Formula & Space group & Case & Method & Result \\
\hline
Co₄SmB₄ & P4₂/n, no. 86 & neutral Co monovacancy (V_Co), under cobalt-rich conditions & DFT-r2SCAN & E$_{form}$ 2.45 eV \\
monoclinic CrSeS & #11 & - & r2SCAN+rVV10 & Cr–S nearest-neighbor distance 2.32 Å; Cr–Se nearest-neighbor distance 2.51 Å \\